Calculations on beryllium dihydride (space group P3₂21, #154) with HSE yield a calculated bandgap of 7.09 eV.
With r²SCANh, we obtain for Li3AsSe4 (space group I-42m) a calculated bandgap of 2.40 eV.
With r²SCAN+U, we obtain for RbNa₂NiF₆ (space group P1̄, #2) a calculated bandgap of 1.05 eV.
With HSE, we obtain for SrBiO₂I (space group I4mm, #107) a calculated bandgap of 3.03 eV.
With r²SCAN, we obtain for GdTiNbN₄ (space group Amm2, #38) a calculated bandgap of 0.00 eV.
Calculations on Na₃Sb₂Te₃ (space group R3, #146) (ISPIN = 1) with r²SCAN+rVV10 yield a calculated bandgap of 0.85 eV.
With r²SCAN, we obtain for Sc₂Pt (space group I4/mcm, #140) a calculated bandgap of 0.00 eV.
With r²SCAN, we obtain for BaMgSi (space group Pnma) a calculated bandgap of 0.28 eV.
With HSE, we obtain for BiCdSe₂Br (space group Pnma, #62) a calculated bandgap of 2.20 eV.
With HSE, we obtain for lutetium oxide bromide (space group R3̄m, #166) a calculated bandgap of 5.07 eV.
With DD-r²SCANH, we obtain for LBO (LBO) a calculated bandgap of 10.78 eV. In the lab, it shows an optical gap of 8.0 eV (single crystal, absorption edge at 155 nm).
Calculations on Rb₃NaI₂ (space group P3̄m1, #164) with HSE yield a calculated bandgap of 0.00 eV.
With r²SCAN, we obtain for AgAs₂P₂Br (space group P1̄, #2) a calculated bandgap of 0.73 eV.
With GGA-PBE, we obtain for TmPdGe (space group Pnma) (remark: 4f levels left out) a calculated bandgap of 0.00 eV.
Calculations on HgSi2O4Cl2 (space group P21/m) with HSE yield a calculated bandgap of 4.52 eV.
Calculations on Zn₂PtO₄ (space group Imma, #74) with DD-r²SCANH with spin-orbit coupling yield a calculated bandgap of 2.83 eV.